Computed values

RuCo$_2$Ag intermetallic (P3m1), (11$\bar{2}$0) surface, 7.9 Å thick film by r2SCAN => density of electronic states g(E) within roughly 0.2 eV on either side of the Fermi level 0.759 states/eV per atom, DOS spin polarization near E$_F$ -37.04 %, largest atomic spin magnetic moment 2.133 Bohr magnetons
BaMg$_2$Sn$_2$ intermetallic (P4/nmm), (100) surface, 4.9 Å thick film by r2SCAN => work function φ 3.17 eV
Cl1 Sb1 Sr4 Te2(100) slab (I4/mmm), 16.3 Å thick film by PBEsol+D3(BJ) => VBM depth below vacuum 3.34 eV
Si1 Te1 V1 (P4/nmm), free-standing 2D crystal, 2-layer stack by WC => density of electronic states g(E) within roughly 0.2 eV on either side of the Fermi level 0.650 states/eV per atom
Fr1 Na2 S4 Sb1(100) slab (I$\bar{4}$2m), 3.7 Å thick film by HISS => VBM depth below vacuum 6.69 eV
Ge1 Rh2 Si1 Zn4(11$\bar{2}$0) slab (P$\bar{6}$m2), 10.2 Å thick film by HSE06 (remark: doubtful: it includes the strain energy of another functional's geometry) => surface energy 1.39 J/m²
monoclinic AlNbO$_4$ by evGW0@r2SCAN => calculated largest gap near E$_F$ 6.019 eV, calculated HOMO-LUMO energy gap ΔE$_{HL}$ 6.019 eV
NiAs-type AlAs (P6$_3$/mmc), S at the As position (S$_{As}$), with 16.7% sulfur by revTPSS => density of electronic states g(E) within roughly 0.4 eV on either side of the Fermi level 0.162 states/eV per atom
Ru$_2$CoAl$_3$ intermetallic (P4/nmm), (100) surface, 4.1 Å thick film by HSE06 => calculated E$_g$ 0.00 eV
ZnHfN2 (P3m1), (11-20) surface, 9.7 Å film by HSE06 => VBM depth below vacuum 4.86 eV
calcium manganese iron carbide Ca$_2$MnFe$_3$C$_4$ (C2) by PBEsol => crystallographic density D$_x$ 5.306 g/cm3, mean nearest-neighbour (NN) spacing 2.039 angstrom, cell length a 5.781 angstrom, unit cell dimension b 9.162 angstrom, unit cell dimension c 5.052 angstrom, cell angle beta (conventional cell) 124.9 degrees
Al1 As1 Ga1 Sb1 (P2/m) by PBEsol => average volume per atom 26.4 A^3/atom